- Tl2Ga3P3S3 (Pm): DD-RSH-CAM calculated band gap 1.66 eV